According to DFT (LDA), the (100) surface of Sc2Cu2In (space group P4/mbm) (10.7 Å film) (remark: doubtful: it includes the strain energy of another functional's geometry) has a γ_surf of 1.73 J m-2.

At the DFT-PBEsol level, SrAu2SnSe4(010) (space group I222) (thickness t = 11.8 Å) shows a γ_surf of 0.31 J m-2.

At the PET-MAD-S 1.6 (machine-learned potential) level, D023 MgAg3(100) (space group I4/mmm) (thickness t = 4.1 Å) shows a γ_surf of 1.02 J m-2.

According to DFT-r2SCAN, ScPd6Sn2(10-10) (space group P-62m) (thickness t = 6.5 Å) has a γ_surf of 1.19 J m-2.

At the DFT-HSE06 level, VMoTaO6(100) (space group P-42_1m) (thickness t = 9.5 Å) (remark: doubtful: it includes the strain energy of another functional's geometry) shows a γ_surf of 1.31 J m-2.

At the DFT-PBEsol level, NaRhSe2(11-20) (space group R-3m) (thickness t = 7.6 Å) shows a γ_surf of 0.87 J m-2.

At the DFT-PBEsol level, the (10-10) surface of Ti2Al (space group P-62m) (17.3 Å film) shows a γ_surf of 1.90 J m-2.

According to DFT-r2SCAN, KCl2(001) (space group C2/m) (thickness t = 8.8 Å) has a γ_surf of 0.20 J m-2.

At the PET-OMAD-S (machine-learned potential) level, Mg2Cd3S5(100) (space group Imm2) (thickness t = 8.1 Å) shows a γ_surf of 0.49 J m-2.

According to DFT-r2SCAN, La2PtAs(010) (space group Cmcm) (thickness t = 11.8 Å) has a γ_surf of 0.60 J m-2.

At the DFT-PBEsol level, AgAuPdSn(11-20) (space group P3m1) (thickness t = 4.6 Å) shows a γ_surf of 0.92 J m-2.

According to DFT-r2SCAN, NbVFe2(110) (space group P4/mmm) (thickness t = 5.9 Å) (remark: doubtful: it includes the strain energy of another functional's geometry) has a γ_surf of 2.35 J m-2.

At the r2SCAN+rVV10 level, Hf4NiAl(101) (space group P4/mcc) (thickness t = 6.1 Å) (remark: doubtful: it includes the strain energy of another functional's geometry) shows a γ_surf of 2.19 J m-2.

According to DFT-r2SCAN, YSc3Ni4(10-10) (space group R-3m) (thickness t = 3.8 Å) has a γ_surf of 1.47 J m-2.

At the DFT-PBEsol level, Ti2MnFe(110) (space group Fm-3m) (thickness t = 4.1 Å) shows a γ_surf of 2.63 J m-2.

At the DFT (LDA) level, Ti2InN(11-20) (space group R3m) (thickness t = 6.1 Å) (remark: doubtful: it includes the strain energy of another functional's geometry) shows a γ_surf of 2.13 J m-2.